First-principles data

At the a mean-field microkinetic model on RPBE//rev-vdW-DF2 (worse than guessing on published processes) level, thermal ALD of Rh on Rh(111) from Rh(cod)Cp, then H2O (doses: 10 Pa for 2 s then 100 Pa for 10 s, with 5 s purges, cod: 1,5-cyclooctadiene) (remark: this model missed its lab check; the model has no sink for the precursor's carbon, so any that stays limits growth; no growth of Rh; that may be false, as this functional puts deposition too far uphill) shows a net growth per cycle of rhodium at a deposition temperature of 100 °C of 0.00 atoms/nm², a net growth per cycle of rhodium at a deposition temperature of 200 °C of 0.00 atoms/nm², a net growth per cycle of rhodium at a deposition temperature of 300 °C of 0.00 atoms/nm² and a net growth per cycle of rhodium at a deposition temperature of 400 °C of 0.00 atoms/nm².